{"formula": "a single Mo adatom at a close-packed step, with Bi in every second site of its edge, of Mo(110)", "xc": "transition-state theory on RPBE with r2SCAN+rVV10's prefactor", "remark": "the same calculation in r2SCAN+rVV10 missed its lab check on barriers; the adatom is metastable, as it's lower once it enters or rearranges the surface; the added element's arrangement is assumed", "step-down hop rate per path at 25 °C [s⁻¹]": 5.9e-23, "step-down hop rate per path at 100 °C [s⁻¹]": 7.2e-16, "step-down hop rate per path at 250 °C [s⁻¹]": 8.5e-08, "step-down hop rate per path at 400 °C [s⁻¹]": 0.0025}
{"formula": "a single Ru adatom at an A step (with a square microfacet), with Zn in every third site of its edge, of Ru(0001)", "xc": "transition-state theory on r2SCAN+rVV10 with PBEsol's prefactor", "remark": "this method missed its lab check on barriers; the adatom is metastable, as it's lower once it enters or rearranges the surface; the slab's magnetism may be an artefact; the added element's arrangement is assumed", "step-down hop rate per path at 25 °C [s⁻¹]": 0.0065, "step-down hop rate per path at 100 °C [s⁻¹]": 5.6, "step-down hop rate per path at 250 °C [s⁻¹]": 12000, "step-down hop rate per path at 400 °C [s⁻¹]": 870000}
{"formula": "a single Ir adatom at an A step (with a square microfacet), with Cu in every second site of its edge, of Ir(111)", "xc": "transition-state theory on RPBE with r2SCAN+rVV10's prefactor", "remark": "the same calculation in r2SCAN+rVV10 missed its lab check on barriers; the added element's arrangement is assumed", "step-down hop rate per path at 25 °C [s⁻¹]": 8.4e-07, "step-down hop rate per path at 100 °C [s⁻¹]": 0.0043, "step-down hop rate per path at 250 °C [s⁻¹]": 72, "step-down hop rate per path at 400 °C [s⁻¹]": 16000}
{"formula": "single Cu adatom at a close-packed Cu(100) step with Co occupying half of the edge sites in alternation", "xc": "transition-state theory on PBEsol", "remark": "the same calculation in r2SCAN+rVV10 missed its lab check on barriers; the added element's arrangement is assumed", "step-down hop rate per path at 25 °C [s⁻¹]": 0.040, "step-down hop rate per path at 100 °C [s⁻¹]": 26, "step-down hop rate per path at 250 °C [s⁻¹]": 42000, "step-down hop rate per path at 400 °C [s⁻¹]": 2.5e+06}
{"formula": "a single W adatom at a B step (with a triangular microfacet) of Rh(111)", "xc": "transition-state theory on PBEsol", "remark": "the same calculation in r2SCAN+rVV10 missed its lab check on barriers; the adatom is metastable, as it's lower once it enters or rearranges the surface", "step-down hop rate per path at 25 °C [s⁻¹]": 0.00026, "step-down hop rate per path at 100 °C [s⁻¹]": 0.44, "step-down hop rate per path at 250 °C [s⁻¹]": 2100, "step-down hop rate per path at 400 °C [s⁻¹]": 230000}